When ZnSb (Pbca) is measured, the formation enthalpy is -3.6 kcal/mol (298 K). DFT-r2SCAN gives orthorhombic zinc monoantimonide an E_form of -0.07 eV per atom.
DFT-r2SCAN gives Sr₂SnF₈ (Cm) an E_form of -3.54 eV per atom.